Crystal; Symmetry; System; Method; Remark; Result
Cu2Al2SeS3; C2; +2% uniaxial strain along [010], other dimensions held; SOGGA; -; "strain energy Es 2.454 meV atom⁻¹; uniaxial tensile stress (negative in compression) 2.238 GPa"
ZrHfNbN3; P3m1; -2.25% isotropic strain within the (0001) plane; r²SCAN; doubtful; strain energy Es 17.56 meV atom⁻¹
RuPt; P4/mmm; applied [100]–[001] shear of +3.6%; MACE-MPA-0 (machine-learned potential); -; "strain energy Es 11.87 meV atom⁻¹; shearing stress 7.186 GPa"
Ca2PF; Pmmn; +3% biaxial strain in the (001) plane; r²SCAN; -; "strain energy Es 12.30 meV atom⁻¹; mean biaxial stress (tension positive) 2.929 GPa"